compound  symmetry  case  theory  result
intermetallic Hf2NbPt  Fm-3m  -  DFT-PBEsol  DOS within ~0.2 eV of E_F 1.035 states/eV per atom; Fermi velocity averaged over the Fermi surface 2.865 10⁵ m/s; Hill-averaged shear modulus G_H 69.56 GPa; polycrystalline Young's modulus (Hill) 183.9 GPa; C11 270.9 GPa; C12 123.1 GPa
Pb2GeSn  P3m1  -2.4% biaxial strain in the (0001) plane, other dimensions held  DFT-PBEsol  DOS within ~0.2 eV of E_F 0.176 states/eV per atom; strain energy per atom 11.69 meV/atom; average in-plane stress (σ_xx + σ_yy)/2 (tensile > 0) -2.380 GPa
yttrium nickel mercury silicide YNiHgSi2  I-4m2  -  DFT-HSE06  DOS within ~0.2 eV of E_F 0.190 states/eV per atom; Hill-averaged shear modulus G_H 57.28 GPa; polycrystalline Young's modulus (Hill) 147.8 GPa; C11 177.4 GPa; C12 77.48 GPa; C13 84.97 GPa
molybdenum germanide Mo2Ge  P4/nmm  -  DFT-HSE06  DOS within ~0.2 eV of E_F 0.558 states/eV per atom
intermetallic Ir5Pt3  P4/mmm  at 7.5 GPa  DFT-PBEsol  DOS within ~0.2 eV of E_F 1.210 states/eV per atom
intermetallic Pd2CuIn  P4/mmm  -  DFT-r2SCAN  DOS within ~0.2 eV of E_F 0.214 states/eV per atom; Fermi velocity averaged over the Fermi surface 6.696 10⁵ m/s; isotropically averaged Drude plasma energy 5.061 eV; ab-plane unscreened plasma frequency 4.421 eV; Drude plasma energy ħω_p along the c axis 6.146 eV; directionally averaged resistivity–mean free path product 17.13 10⁻¹⁶ Ω m²
tantalum diselenide  R-3m  -2.25% uniaxial strain along [11-20]  rVV10  DOS within ~0.2 eV of E_F 0.563 states/eV per atom; Fermi velocity averaged over the Fermi surface 4.876 10⁵ m/s; strain energy per atom 4.156 meV/atom; σ (uniaxial, tension positive) -2.599 GPa
cerium cobalt germanide CeCoGe3  I4mm  +0.5% uniaxial strain along [100]  r²SCAN+SOC  DOS within ~0.2 eV of E_F 1.204 states/eV per atom; strain energy per atom 0.223 meV/atom; σ (uniaxial, tension positive) 0.776 GPa
intermetallic Ir4PdPt3  I4/mmm  -  DFT-PBEsol  DOS within ~0.2 eV of E_F 1.353 states/eV per atom; Hill-averaged shear modulus G_H 143.7 GPa; polycrystalline Young's modulus (Hill) 375.8 GPa; C11 500.7 GPa; C12 214.6 GPa; C13 260.9 GPa
intermetallic Mo2Ag2Cu  I4mm  +0.8% uniaxial strain along [001]  vdW-DF-cx  DOS within ~0.2 eV of E_F 0.693 states/eV per atom; strain energy per atom 0.562 meV/atom; σ (uniaxial, tension positive) 1.124 GPa
niobium sulfide Nb2S  P4/nmm  +3% uniaxial strain along [110], other dimensions held  SCAN+rVV10  DOS within ~0.2 eV of E_F 0.623 states/eV per atom; strain energy per atom 13.73 meV/atom; σ (uniaxial, tension positive) 8.700 GPa
TaGeSe2  P-6m2  -  LAK  DOS within ~0.2 eV of E_F 0.432 states/eV per atom; Fermi velocity averaged over the Fermi surface 4.682 10⁵ m/s